Simulation summary

According to r2SCAN+rVV10, the Ca3SnO(110) (Pm-3m)/Ca4Sb2O(001) (I4/mmm) interface, lattice match 2 has a work of separation of 0.690 J m-2, a shortest interfacial contact distance of 3.08 Å and an interfacial dipole energy of -0.750 eV.